Relaxed structures from a DFT study of a regular Hf atom (as a self-trapping site) near the interface of HfO2/nitrided SiO2 on Si(001)

They can include metastable forms and reference structures, such as a clean host or a free molecule. Learned potentials proposed many of the starting structures, and made any amorphous part.

A periodic cell (H4Hf33N8O122Si124), relaxed in r2SCAN:
291
Lattice="10.8885 0 0 0 10.8885 0 0.129 1.8907 38.3862" pbc="T T T"
O 0.218 6.1 0.008
O 2.214 8.215 0.035
Si 1.631 2.27 0.247
Si 6.488 1.255 0.284
Si 6.961 7.495 0.305
Si 9.122 9.772 0.328
Si 9.927 4.988 0.354
Si 4.675 10.563 0.41
Si 3.812 4.47 0.538
Si 1.19 7.161 0.82
Si 2.775 0.581 1.495
Si 5.515 3.16 1.497
Si 8.191 5.974 1.615
Si 0.023 3.279 1.65
Si 5.444 8.703 1.654
Si 8.092 0.424 1.768
Si 10.735 8.751 1.764
Si 2.689 5.874 2.019
Si 6.832 4.554 2.924
Si 1.384 10.118 2.929
Si 4.089 1.895 2.976
Si 9.528 1.875 2.971
Si 9.43 7.337 3.114
Si 4.116 7.365 3.091
Si 6.773 9.959 3.147
Si 1.286 4.508 3.232
Si 0.036 0.548 4.348
Si 5.397 0.509 4.388
Si 8.171 3.234 4.351
Si 5.505 5.948 4.361
Si 2.702 8.738 4.369
Si 2.751 3.183 4.458
Si 10.822 5.967 4.461
Si 8.13 8.657 4.513
Si 6.799 1.87 5.714
Si 4.118 4.604 5.735
Si 1.36 7.345 5.739
Si 9.559 10.06 5.734
Si 1.37 1.844 5.803
Si 9.486 4.58 5.795
Si 6.799 7.28 5.833
Si 4.055 10.057 5.782
Si 8.174 0.521 7.078
Si 5.46 3.231 7.099
Si 10.892 3.236 7.135
Si 2.744 5.971 7.08
Si 5.423 8.681 7.137
Si 10.888 8.688 7.108
Si 2.715 0.497 7.176
Si 8.166 5.938 7.184
Si 4.096 1.893 8.493
Si 9.508 1.864 8.474
Si 1.392 4.617 8.466
Si 6.786 4.579 8.496
Si 4.082 7.304 8.488
Si 9.572 7.311 8.505
Si 1.341 10.015 8.496
Si 6.829 10.054 8.47
Si 5.474 0.539 9.846
Si 10.873 0.504 9.828
Si 8.172 3.251 9.832
Si 2.687 8.63 9.825
Si 8.18 8.666 9.831
Si 2.744 3.274 9.854
Si 5.434 5.932 9.857
Si 0.077 5.966 9.88
Si 4.057 10.007 11.097
Si 1.337 1.904 11.152
Si 6.799 1.964 11.225
Si 9.575 4.58 11.18
Si 6.842 7.267 11.184
Si 9.56 9.997 11.197
Si 4.07 4.635 11.286
Si 1.455 7.277 11.317
Si 5.357 8.583 12.43
Si 2.709 11.399 12.415
Si 8.198 11.439 12.444
Si 10.912 3.25 12.586
Si 8.265 5.937 12.562
Si 0.055 8.643 12.599
Si 5.444 3.336 12.664
Si 2.821 5.962 12.81
Si 6.7 10.079 13.546
Si 3.979 1.884 13.817
Si 9.537 1.812 13.885
Si 1.437 10.048 13.857
Si 6.874 4.708 14.047
Si 9.634 7.276 14.001
Si 1.355 4.573 14.094
Si 4.302 7.324 14.191
Si 7.822 8.508 14.737
Si 5.194 11.171 14.946
Si 8.367 3.342 15.21
Si 3.023 9 15.233
Si 0.213 11.522 15.193
Si 2.414 2.847 15.294
Si 6.495 6.71 15.36
Si 10.598 5.601 15.498
O 9.498 4.423 15.603
O 4.145 10.126 15.633
O 1.274 1.744 15.783
H 7.977 9.159 16.044
O 5.982 1 16.141
O 10.374 10.698 16.402
H 3.101 3.344 16.508
O 7.851 2.733 16.634
O 2.284 8.574 16.626
O 7.294 6.715 16.891
O 10.825 5.852 17.109
Si 7.019 1.489 17.244
O 8.013 11.152 17.575
Si 9.431 10.377 17.665
O 2.323 6.265 17.821
O 4.491 7.81 17.816
O 9.276 8.74 17.806
Si 2.858 7.78 17.931
Si 8.008 7.72 18.012
Si 0.914 5.675 18.398
O 6.09 1.991 18.463
O 6.847 8.747 18.465
O 1.455 4.151 18.789
O 4.258 3.943 18.872
O 10.139 11.03 18.974
Si 5.454 8.218 19.06
Si 5.688 3.293 19.309
O 8.332 6.727 19.299
N 2.438 8.33 19.451
N 6.943 4.331 19.581
Si 2.839 4.208 19.662
O 0.31 6.386 19.735
O 2.758 11.075 19.837
O 5.761 6.875 19.932
O 4.862 9.417 19.951
Si 7.067 5.919 20.068
Si 3.261 9.579 20.223
O 8.438 1.913 20.3
Si 9.628 11.758 20.316
O 2.833 5.514 20.585
O 2.894 2.881 20.689
O 0.124 1.684 20.911
O 5.534 2.693 20.929
O 9.843 4.228 21.092
Hf 1.859 7.28 21.204
O 9.428 10.581 21.392
Hf 7.789 3.532 21.456
Hf 9.801 6.326 21.493
O 10.833 8.257 21.56
Hf 1.989 11.546 21.582
N 7.633 5.694 21.671
Si 4.134 2.762 21.751
Si 10.651 3.033 21.88
N 2.744 9.442 21.862
O 8.398 8.193 21.974
Si 9.646 9.194 22.148
O 0.699 5.895 22.321
O 3.658 1.397 22.501
O 1.127 3.325 22.631
O 9.372 2.525 22.74
O 4.126 3.978 22.818
O 3.051 6.751 22.872
O 5.554 8.152 23.034
Hf 7.184 7.115 23.264
O 7.05 3.43 23.4
Hf 2.205 4.948 23.416
O 1.417 11.32 23.503
O 9.28 6.315 23.663
Hf 3.725 8.545 23.653
O 9.794 9.585 23.715
O 1.534 8.373 24.303
Hf 3.112 1.285 24.602
O 4.992 2.111 24.629
Hf 8.396 2.315 24.567
Hf 5.396 4.117 24.568
O 7.171 11.564 24.6
O 6.444 5.866 24.796
Hf 0.63 9.998 24.929
O 1.154 5.653 24.993
O 3.658 10.286 25.01
O 2.069 3.013 25.092
O 3.65 4.917 25.146
O 7.576 8.258 25.061
O 9.873 11.849 25.057
O 9.963 3.668 25.224
Hf 8.348 10.097 25.248
Hf 10.015 5.655 25.356
O 3.847 7.697 25.515
Hf 0.337 2.266 26.009
Hf 2.046 7.24 25.985
O 1.544 11.49 26.03
O 9.991 9.529 26.245
Hf 5.867 1.359 26.446
O 7.73 2.483 26.454
O 5.357 3.585 26.637
Hf 7 6.831 26.562
O 3.719 1.589 26.697
O 8.587 5.747 26.671
Hf 3.241 3.761 26.843
O 1.492 9.068 26.755
O 10.959 6.781 27.024
O 7.659 10.842 27.077
Hf 3.162 10.362 27.169
O 5.726 8.175 27.395
O 1.442 3.163 27.642
O 2.729 5.942 27.621
O 5.158 10.581 27.552
O 10.247 1.715 27.673
Hf 10.195 8.578 27.945
O 5.931 5.738 27.974
O 8.231 8.249 28.048
Hf 8.331 1.599 28.423
O 6.228 1.863 28.416
Hf 6.71 9.595 28.543
O 3.166 8.743 28.623
Hf 4.513 7.194 28.659
O 2.129 11.188 28.723
Hf 5.952 3.824 28.753
Hf 0.995 5.876 28.834
O 3.896 3.801 28.86
Hf 0.844 1.811 29.165
O 10.553 10.165 29.188
O 7.924 3.501 29.266
O 10.565 4.502 29.352
O 0.619 7.766 29.364
O 7.966 10.85 29.735
O 5.715 8.439 29.937
Hf 1.604 9.551 29.942
O 9.78 1.889 30.095
O 2.087 5.709 30.398
O 4.634 6.12 30.402
O 1.852 2.952 30.569
Hf 9.291 3.927 30.67
Hf 3.41 4.376 30.78
O 5.545 3.526 30.881
O 0.984 11.532 30.994
O 8.537 5.679 31.122
Hf 9.731 10.938 31.146
O 3.105 9.536 31.208
O 10.98 9.245 31.614
Hf 5.31 7.565 31.8
Si 6.079 2.745 32.224
O 7.765 2.739 32.332
O 10.816 4.059 32.321
Hf 1.096 2.245 32.385
N 5.453 12.049 32.358
Si 8.276 6.448 32.518
O 0.361 6.639 32.516
O 8.965 7.936 32.516
Si 6.489 10.742 32.511
N 8.112 10.937 32.643
O 6.711 6.603 32.73
Si 10.572 8.116 32.685
N 5.54 9.424 32.728
Hf 3.753 10.483 32.713
O 3.082 3.824 32.786
N 10.182 12.351 32.759
O 3.84 6.955 32.949
Si 10.694 5.341 33.325
Si 8.613 12.448 33.3
O 5.61 3.65 33.496
O 2.506 12.05 33.508
O 9.112 5.602 33.646
O 2.695 9.469 33.985
Si 4.121 3.897 34.06
O 0.148 8.56 34.168
Si 3.821 6.793 34.547
O 0.572 5.096 34.733
O 1.046 2.614 34.842
Si 1.625 8.611 34.819
O 8.231 1.834 34.877
O 4.057 5.243 34.918
Si 2.46 1.794 35.022
O 2.352 7.196 35.115
O 3.731 2.752 35.154
O 5.022 7.651 35.252
Si 0.374 3.844 35.74
O 9.68 3.692 35.944
O 1.418 9.356 36.224
Si 8.638 2.503 36.316
O 2.427 11.723 36.281
O 4.115 9.718 36.537
Si 5.033 8.384 36.688
Si 2.615 10.225 36.853
O 7.349 3.08 37.142
O 1.153 3.821 37.137
O 6.482 8.815 37.265
O 9.532 12.401 37.265
H 9.566 6.355 37.438
H 4.592 12.078 37.381
O 4.384 7.348 37.724
O 2.879 5.296 38.285
O 8.201 10.498 38.253
